DFT results

Formula & Symmetry & Theory & Density of states within about 0.4 eV of the Fermi level [states/eV per atom] \\
\hline
Hf$_{3}$Ta$_{2}$S$_{5}$Se$_{5}$ & No. 156 & HISS & 0.256 \\